DFT results

Calculations on TiTaFe4 (space group F-43m) with DFT (r2SCAN) yield a nearest neighbours (Fe–Fe) of 2.41 Å, a nearest neighbours (Ta–Fe) of 2.83 Å and a nearest neighbours (Ti–Fe) of 2.83 Å.
With DFT (r2SCAN), we obtain for Y2ZnPdO6 (space group P21/c) a calculated least direct gap of 1.85 eV.
Calculations on beta-KBiS2 with r²SCAN shifted to the HSE06 gap with spin–orbit coupling yield a refractive index at long wavelengths of 2.86, an electronic permittivity of 8.16, a refractive index at 589 nm of 3.57, a birefringence at long wavelengths of 0.309, a birefringence at 589 nm of 0.706 and an onset of direct absorption at 1 per μm of 1.94 eV.
Calculations on Ba3Sr2Mg (space group Cmmm) with DFT (r2SCAN) yield a nearest neighbours (Ba–Mg) of 3.77 Å and a nearest neighbours (Ba–Sr) of 3.97 Å.
With r²SCAN+rVV10, we obtain for Fr2CuAsI6 (space group Fm-3m) a nearest neighbours (Cu–I) of 2.83 Å, a nearest neighbours (As–I) of 2.90 Å and a nearest neighbours (Fr–I) of 4.05 Å.
With r²SCAN+U shifted to the HSE06 gap, we obtain for Cs2Fe(SO4)2·2H2O (space group P-1) a refractive index at 589 nm (at 11° from c) of 1.59, a refractive index at 589 nm (at 51° from b) of 1.60 and a refractive index at 589 nm (at 19° from a) of 1.62.
Calculations on Tl3Y2AcSe6 (space group C2/m) with r²SCAN+rVV10 yield an energy above hull of 22 meV/atom, a cohesive energy of 4.59 eV/atom, a density of 6.81 g/cm³ and a formation energy with spin-orbit coupling of -1.568 eV/atom.
With r²SCAN+rVV10 shifted to the HSE06 gap, we obtain for Fr2NaScI6 (space group Fm-3m) an onset of direct absorption at 10 per μm of 3.75 eV, a direct absorption at 589 nm of 0.00 per μm and an efficiency of an ideal solar cell 0.5 μm thick by direct absorption of 1.2 %.
Calculations on Sr2Rh2Zn (space group Immm) with DFT (r2SCAN) yield an absorption of a small sphere in water (400 to 700 nm) of 19 μm²/μm³ and an absorption of a small sphere in water (700 to 1350 nm) of 7.0 μm²/μm³.
Calculations on BiNi2Te3 (space group P-3m1) with r²SCAN+rVV10 yield a permittivity at 633 nm (ε1) of -8.6 and a permittivity at 633 nm (ε2) of 22.
With DFT (r2SCAN), we obtain for Li5Sn2 (space group R-3m) a permittivity at 633 nm (ε1) of 7.2 and a permittivity at 633 nm (ε2) of 12.
Calculations on ZrWMo (space group Imma) with DFT (r2SCAN) yield an elastic constant (C44) of 84.3 GPa, an elastic constant (C55) of 82.9 GPa and an elastic constant (C66) of 66.5 GPa.
With r²SCAN shifted to the HSE06 gap, we obtain for MgGa2O4 (space group R3m) an onset of direct absorption at 1 per μm of 4.55 eV, a calculated onset above band gap of 0.19 eV, an onset of direct absorption at 10 per μm of 5.53 eV, a direct absorption at 589 nm of 0.00 per μm and an efficiency of an ideal solar cell 0.5 μm thick by direct absorption of 0.0 %.
Calculations on AgSn5Sb4 (space group I4/mmm) with r²SCAN+rVV10 yield a states at Fermi level with spin-orbit coupling of 0.46 per eV per atom.
With r²SCAN+rVV10, we obtain for C18H14BrNO2S (space group P-1) an electron density of states mass of 11 m_e, an effective density of conduction states at 300 K of 8.8e+20 per cm³, a distance to the next conduction band of 0.00 eV, a hole mass of 26 m_e, a hole density of states mass of 14 m_e and an effective density of valence states at 300 K of 1.4e+21 per cm³.
With r²SCAN+rVV10 shifted to the HSE06 gap, we obtain for NaLaBr4 (space group P2/c) a refractive index at 589 nm (at 34° from a) of 1.80, a refractive index at 589 nm (along b) of 1.82 and a refractive index at 589 nm (at 33° from c) of 1.85.
Calculations on LiInTeS (space group Cc) with r²SCAN+rVV10 yield a field gradient Vzz (Li) of -0.101 ×10²¹ V/m², a field gradient's asymmetry (Li) of 0.76, a quadrupole coupling size (Li) of 0.098 MHz, a highest NQR line (Li) of 0.054 MHz, a field gradient Vzz (In) of 1.01 ×10²¹ V/m² and a field gradient's asymmetry (In) of 0.33.
With r²SCAN+rVV10, we obtain for Ba5Bi3F (space group I4/mcm) a nearest neighbours (Ba–F) of 2.63 Å and a nearest neighbours (Ba–Bi) of 3.46 Å.
Calculations on SrB2O4 (space group Pbcn) with r²SCAN with spin–orbit coupling yield a valence spin splitting of 0.00 meV, a valence spin splitting coefficient α of 0.00 eV Å, a conduction spin splitting of 0.00 meV and a conduction spin splitting coefficient α of 0.00 eV Å.
With DFT (r2SCAN), we obtain for Sc7Pt2Se2 (space group Imm2) a magnetic moment of 0.06 μB/atom.
With DFT (r2SCAN), we obtain for Ba2(BO3)I (space group P-3m1) a hole mass (in the ab plane) of 1.3 m_e.
With r²SCAN+U, we obtain for KCoRhF6 (space group P312) a nearest neighbours (Rh–F) of 1.99 Å, a nearest neighbours (Co–F) of 2.05 Å and a nearest neighbours (K–F) of 2.63 Å.
With r²SCAN+rVV10, we obtain for YPuTe2 (space group R-3m) a calculated band gap of 0.00 eV.
With DFT (r2SCAN), we obtain for Y2Ru2Si2C (space group C2/m) a shear modulus of 77.7 GPa, a Young's modulus of 196 GPa, a Poisson ratio of 0.26, a density of 6.34 g/cm³, a hydrostatic bulk modulus of 137 GPa and a universal anisotropy index of 0.38.
With DFT (r2SCAN), we obtain for LaScS3 (space group Pnma) a field gradient Vzz (La) of -8.79 ×10²¹ V/m², a field gradient's asymmetry (La) of 0.19, a quadrupole coupling size (La) of 43.8 MHz, a highest NQR line (La) of 9.35 MHz, a field gradient Vzz (Sc) of 1.50 ×10²¹ V/m² and a field gradient's asymmetry (Sc) of 0.24.
With DFT (r2SCAN), we obtain for Ba2AgAu6Bi (space group C2/m) an absorption of a small sphere in water (400 to 700 nm) of 23 μm²/μm³ and an absorption of a small sphere in water (700 to 1350 nm) of 4.5 μm²/μm³.
With DFT (r2SCAN), we obtain for Co6CuGa5 (space group Immm) a resistivity times mean free path along worst axis of 28.7 ×10⁻¹⁶ Ω m².
Calculations on Tl9CmTe6 (space group I4/m) with r²SCAN+rVV10 yield an electrons per atom (filled shells, Te 5s) of 1.7, a band centre from the valence band top (filled shells, Te 5s) of -10.66 eV, an electrons per atom (filled shells, Te 5p) of 4.3 and a band centre from the valence band top (filled shells, Te 5p) of -1.96 eV.
With DFT (r2SCAN), we obtain for SrLaY2Co (space group P4/mmm) a mean Bader basin volume (Sr) of 27.1 Å³, a mean Bader basin volume (La) of 34.0 Å³, a mean Bader basin volume (Y) of 33.3 Å³ and a mean Bader basin volume (Co) of 39.4 Å³.
Calculations on Au2SnSb (space group Pmmm) with DFT (r2SCAN) yield a wavelength (dip in reflectance) of 640 nm and a reflectance (dip in reflectance) of 77 %.
With DFT (r2SCAN), we obtain for Sc2AgAl3 (space group P-6m2) a volume of 18.5 Å³/atom.
With r²SCAN+U, we obtain for K2FeF5 (space group Pnma) a calculated least direct gap of 3.93 eV.